DFT results

Ge dangling bond (backed by two Si and one Ge) with B in place of the Ge near the interface of SiO2 on relaxed Si0.5Ge0.5(001), 0.9 Å into the Si0.5Ge0.5 from interface 1 by HSE06 (remark: one site in one model; shallow levels aren't counted) → stable defect charge at EF − EV = 0, with EV that of Si0.5Ge0.5 0.00 e, stable defect charge state at EF = EC of Si0.5Ge0.5 -1 e
a Si vacancy near the interface of pseudomorphic Si0.5Ge0.5 on Si(001), 2.1 Å into the Si0.5Ge0.5 from interface 1, at a site bonded to 1 Ge + 3 Si by r²SCAN (remark: one site in one model; shallow levels aren't counted) → stable defect charge at EF − EV = 0, with EV that of Si0.5Ge0.5 0.00 e, stable defect charge state at EF = EC of Si0.5Ge0.5 -1 e
interstitial H atom close to the interface of HfO2/SiO2 with Si0.5Ge0.5(001) pseudomorphically strained to Si, 0.6 Å into the amorphous SiO2 from interface 1, the upper (001) face of Si0.5Ge0.5 against SiO2, bonded to 1 Ge + 1 Si at charge +1, bonded to 1 Si at charge -1 by TASK (remark: one site in one model; shallow levels aren't counted; its rebonding leaves an atom further out short of a bond; its depth differs with its charge) → stable defect charge at EF − EV = 0, with EV that of Si0.5Ge0.5 1 e, stable defect charge state at EF = EC of Si0.5Ge0.5 -1 e